Calculated properties

At the PBE0@PBE level, CuPt-ordered GaP0.5As0.5(11-20) surface (R3m, no. 160) (slab thickness = 7.8 Å) shows a conduction band minimum below the vacuum level of 3.49 eV.